Formula & Space group & System & Method & Remark & top zone-centre optical mode [cm^-1] \\
\hline
BaRbAs & #216 & - & PET-OMAD-S (machine-learned potential) & without LO-TO splitting & 116 \\
BaAsF & #63 & -2% biaxial strain in the (001) plane & r2SCAN & without LO-TO splitting & 260 \\
BiZr2NaTe2 & #166 & at 1.5 GPa & HSE06 & without LO-TO splitting & 205 \\
FrCsAg2Te2 & P-3m1 & - & HSE06 & without LO-TO splitting & 125 \\